DFT results

Formula & Symmetry & Case & Functional & Result \\
\hline
cubic NiAg7 intermetallic & Fm-3m, No. 225 & - & GGA-PBEsol & isotropic Poisson ratio (VRH) 0.355; polycrystalline longitudinal sound velocity 4.162 km/s; polycrystalline transverse sound velocity 1.973 km/s; Debye temperature (elastic) 263.1 K \\
Ni3PdC & Pm-3m & - & r²SCAN & DOS within ~0.2 eV of E_F 1.164 states/eV per atom \\
monoclinic Ba3SrC8 (barium strontium carbide) & C2, No. 5 & +1.8% shear strain between [100] and [010] & r²SCAN & lowest zone-center optical phonon frequency (negative if imaginary) 46.20 cm⁻¹ \\
rhombohedral Al8PAs5Sb2 & R3m, No. 160 & - & HSE & computed smallest valence-to-conduction band gap at the same k-point 1.454 eV; direction-averaged hole mass m_h (harmonic mean) 0.293 mₑ \\